Calculated properties

Crystal & Symmetry & Method & Remark & Result \\
\hline
Mg3Al4Rh(HPO4)4(PO4)4·8H2O & P1 & r2SCAN & - & ΔHf -2.04 eV/atom \\
HgAg₂GeTe₂S₂ & C2 & DD-RSH-CAM with spin-orbit coupling & - & computed band gap 1.15 eV \\
GaCo₄Ti₃ & P4/mmm & r2SCAN & - & bulk modulus K 169 GPa \\
V₁₂NiSr₃O₃₂ & Cm & r2SCAN+U & the magnetic order is undecided & maximum local magnetic moment 1.73 Bohr magnetons; volume magnetization μ0M 0.04 T; energy of the lowest non-ferromagnetic order relative to the ferromagnetic state -2 meV per magnetic atom \\